Simulation summary

Q: What does DFT-HSE06 give for the Sn(3d5/2) photoemission peak of eta-AuSn4 [Ccce, #68]?
A: The binding energy from the Fermi level is 482.53 eV.

Q: What does DFT-r2SCAN give for the Rh(3d) photoemission peak of Mn1 Rh4 Zn5 [C2/m, #12] (reference: rhodium, in space group 225)?
A: The binding energy from the Fermi level is 306.56 eV, the binding energy shift is -0.64 eV, the initial state part of the shift is -0.94 eV and the screening part of the shift is 0.30 eV.

Task: estimate the DFT-r2SCAN result for the Sr 3d core level of SrCa2Rh [Cmcm] (reference: strontium, in space group 225).
Answer: binding energy from the Fermi level 133.18 eV, binding energy shift -1.02 eV, initial state part of the shift -1.06 eV and screening part of the shift 0.04 eV

Task: estimate the DFT-r2SCAN result for the Mo(3d) photoemission peak of C1 Ga2 Mo2 [P63/mmc, #194] (reference: molybdenum, in space group 229).
Answer: binding energy from the Fermi level 227.77 eV, binding energy shift -0.13 eV, initial state part of the shift 0.09 eV and screening part of the shift -0.23 eV